Computed values

crystal; system; theory; remark; log10 of the uptake rate on TiN(100) over that on HfO2 (250 °C)
bare TiN(100) surface versus an amorphous HfO₂ surface with 6.7 OH per nm²; "initial uptake of MoO2Cl2 after the inhibitor pyridine (100 Pa; a layer with a one-molecule gap in each cell wherever it stays), under 10 Pa of precursor"; transition-state theory on r²SCAN+rVV10 (no better than guessing on published processes); "this method missed its lab check on sticking probabilities; first steps on ideal surfaces, not a film's selectivity; one patch of a glass that a learned potential made; this approach missed its lab check on selectivity; uptake on TiN(100) is rough"; 0.0